Formula, Symmetry, Theory, Colour CIELAB (L*), Colour CIELAB (a*), Colour CIELAB (b*), Colour CIELAB (C*)
In₂Au₈Y, "C2/m, monoclinic", r2SCAN meta-GGA, 84, -1, 5, 5
Mg₂Ca₆P, "Fm3̄m, cubic", r2SCAN meta-GGA, 71, 13, 0.00, 13
Cu₁₇Ca₂, "R3̄m, rhombohedral", r2SCAN meta-GGA, 82, 5, 3, 6
Al₅Sc₃, "Cmcm, orthorhombic", r2SCAN meta-GGA, 78, -1, 4, 4
Ir₂RuW, "Cmcm, orthorhombic", r2SCAN meta-GGA, 82, -2, -2, 2
Sr2AgSn3, Fmmm, r2SCAN meta-GGA, 75, -1, 2, 3
Ba2Ir3PtSn4, P-4m2, r2SCAN meta-GGA, 78, -1, 10, 10
Ga₁₂FeTb₄, "Im3̄m, cubic", r2SCAN meta-GGA, 83, 0.00, -1, 1
RuCa₆Sr₂, "Fm3̄m, cubic", r2SCAN meta-GGA, 80, 1, -1, 2
InCoFe₂N, "P4/mmm, tetragonal", r2SCAN meta-GGA, 73, 2, -2, 3
AuCu3-type In₃Sc, -, r2SCAN meta-GGA, 87, -1, 8, 8
ScZnGa2, P4/mmm, r2SCAN meta-GGA, 85, -2, -2, 3
Ta2IrPd, P4/mmm, r2SCAN meta-GGA, 80, 0.00, 2, 2
CsCl-type RhSm, -, r2SCAN meta-GGA, 72, 6, 4, 7
SnZnNi, "F4̄3m, cubic", r2SCAN meta-GGA, 74, 9, -6, 11
Y3SbS2, P-3m1, r2SCAN meta-GGA, 65, 8, 18, 20